GGA-PBE gives PtPdSi2 (space group Pmn2_1) an a-axis lattice constant of 3.560 angstrom, a unit-cell parameter b of 5.634 angstrom, a unit cell dimension c of 6.067 angstrom, a mass density of 9.761 g/cc, an average distance from each atom to its closest neighbor of 2.447 angstrom and a shortest interatomic contact of 2.437 angstrom. GGA-PBE predicts that BST50 (BaSrTi2O6) (space group Imm2) has an a-axis lattice constant of 5.686 angstrom, a unit-cell parameter b of 7.928 angstrom, a unit cell dimension c of 5.720 angstrom, a mass density of 5.367 g/cc, an average distance from each atom to its closest neighbor of 2.064 angstrom and a Ti–neighbour distance averaged over the 6 closest atoms of 2.010 angstrom. GGA-PBEsol predicts that In2AlAs3 (space group Imm2) has an a-axis lattice constant of 4.204 angstrom, a unit-cell parameter b of 12.59 angstrom, a unit cell dimension c of 5.935 angstrom, a mass density of 5.088 g/cc, an average distance from each atom to its closest neighbor of 2.515 angstrom and a shortest interatomic contact of 2.455 angstrom. r²SCAN gives ordered Mg0.5Zn0.5O (space group P3m1) an a-axis lattice constant of 3.261 angstrom and a unit cell dimension c of 5.129 angstrom. GGA-PBE predicts that niobium substituting for tin in CZTS (Cu2ZnSnS4) (space group I-4) (1 in 4) has an a-axis lattice constant of 5.458 angstrom, a unit cell dimension c of 10.93 angstrom, an average of the 4 shortest interatomic distances from the doping site of 2.363 angstrom and a relative variation of the volume per atom of -0.770 %. GGA-PBE predicts that ordered Mg0.25Zn0.75O (space group P-43m) has an a-axis lattice constant of 4.620 angstrom. GGA-PBE gives cobalt (Co) (space group Fm-3m) an a-axis lattice constant of 3.520 angstrom, a mass density of 8.973 g/cc, an average distance from each atom to its closest neighbor of 2.489 angstrom and a shortest interatomic contact of 2.489 angstrom. Experiment gives it a = 3.545 Å (fcc, bulk) and a density of 8.8 g/cm³ (fcc, 298 K). GGA-PBEsol gives Ba2PtH6 (space group Cmce) an a-axis lattice constant of 14.38 angstrom, a unit-cell parameter b of 5.879 angstrom, a unit cell dimension c of 5.880 angstrom, a mass density of 6.359 g/cc, an average distance from each atom to its closest neighbor of 2.085 angstrom and a shortest interatomic contact of 1.663 angstrom. LDA gives ordered Ge0.25Sn0.75 (space group P2/m) an a-axis lattice constant of 7.678 angstrom, a unit-cell parameter b of 4.430 angstrom, a unit cell dimension c of 7.707 angstrom and a conventional unit cell angle β of 109.6 deg. GGA-PBEsol gives titanium dioxide (TiO2) (space group Pnma) an a-axis lattice constant of 5.908 angstrom, a unit-cell parameter b of 3.716 angstrom, a unit cell dimension c of 8.996 angstrom, a mass density of 2.685 g/cc, an average distance from each atom to its closest neighbor of 1.821 angstrom and a shortest interatomic contact of 1.766 angstrom. When TiO2 (phase not stated) is measured, the density is 4.24 g/cm³ (given as specific gravity). GGA-PBEsol predicts that InAlAsSb (space group R3m) has an a-axis lattice constant of 3.885 angstrom and a unit cell dimension c of 20.95 angstrom. GGA-PBE gives a sheet of LaTe3 an a-axis lattice constant of 4.430 angstrom and a thickness between the outermost atoms of 9.573 angstrom.